{"compound": "KPbInF6", "space_group": "Imma", "method": "DFT (r2SCAN)", "volume [Å³ per atom]": 18.0}
{"compound": "monoclinic C19H17N", "space_group": "P2_1, monoclinic", "method": "r²SCAN+rVV10", "volume [Å³ per atom]": 9.2}
{"compound": "orthorhombic La3Mg4Ir4", "space_group": "Immm, orthorhombic", "method": "DFT (r2SCAN)", "volume [Å³ per atom]": 21.4}
{"compound": "monoclinic Mn3Fe", "space_group": "P2_1/m, monoclinic", "method": "DFT (r2SCAN)", "volume [Å³ per atom]": 13.1}
{"compound": "Mn2FeRu", "space_group": "I4/mmm", "method": "DFT (r2SCAN)", "volume [Å³ per atom]": 13.0}
{"compound": "orthorhombic Ti8CrBi2", "space_group": "Immm, orthorhombic", "method": "DFT (r2SCAN)", "volume [Å³ per atom]": 18.1}
{"compound": "monoclinic BaNi3FeO8", "space_group": "C2/m, monoclinic", "method": "r²SCAN+U", "volume [Å³ per atom]": 13.9}
{"compound": "cubic La4MgRu", "space_group": "F-43m, cubic", "method": "DFT (r2SCAN)", "volume [Å³ per atom]": 30.6}
{"compound": "RbHgFe2Cl8", "space_group": "C2/m", "method": "r²SCAN+U+rVV10", "volume [Å³ per atom]": 27.9}
{"compound": "Ni5Ir3", "space_group": "Cmmm", "method": "DFT (r2SCAN)", "volume [Å³ per atom]": 12.0}
{"compound": "monoclinic RbPrW2O8", "space_group": "C2/c, monoclinic", "method": "DFT (r2SCAN)", "volume [Å³ per atom]": 14.2}
{"compound": "triclinic Er2MnC4", "space_group": "P-1, triclinic", "method": "DFT (r2SCAN)", "volume [Å³ per atom]": 12.8}
{"compound": "Na4LiFeF8", "space_group": "Cmmm", "method": "r²SCAN+U", "volume [Å³ per atom]": 13.4}
{"compound": "rhombohedral Fe3Cm(BO3)4", "space_group": "R32, rhombohedral", "method": "r²SCAN+U", "volume [Å³ per atom]": 10.2}
{"compound": "tetragonal HfPd9Ga2", "space_group": "P4/mmm, tetragonal", "method": "DFT (r2SCAN)", "volume [Å³ per atom]": 15.1}
{"compound": "monoclinic Bi4CrS7", "space_group": "C2/m, monoclinic", "method": "DFT (r2SCAN)", "volume [Å³ per atom]": 24.5}
{"compound": "orthorhombic YAgSnTe3", "space_group": "Cmcm, orthorhombic", "method": "r²SCAN+rVV10", "volume [Å³ per atom]": 29.1}
{"compound": "orthorhombic Co6Ni5Rh", "space_group": "Cmmm, orthorhombic", "method": "DFT (r2SCAN)", "volume [Å³ per atom]": 11.0}
{"compound": "Sr6Ag2NS", "space_group": "P21/c", "method": "r²SCAN+rVV10", "volume [Å³ per atom]": 31.1}
{"compound": "Sn5SbTe4", "space_group": "I4/mmm", "method": "r²SCAN+rVV10", "volume [Å³ per atom]": 30.9}
{"compound": "monoclinic Mn2CoSnC", "space_group": "C2/m, monoclinic", "method": "DFT (r2SCAN)", "volume [Å³ per atom]": 12.8}
{"compound": "hexagonal Y2Sc6Zr", "space_group": "P-62m, hexagonal", "method": "DFT (r2SCAN)", "volume [Å³ per atom]": 26.3}
{"compound": "monoclinic MgMnF5", "space_group": "P2_1/c, monoclinic", "method": "r²SCAN+U", "volume [Å³ per atom]": 12.2}
{"compound": "tetragonal Nb3Mn3N", "space_group": "I4_1md, tetragonal", "method": "DFT (r2SCAN)", "volume [Å³ per atom]": 14.0}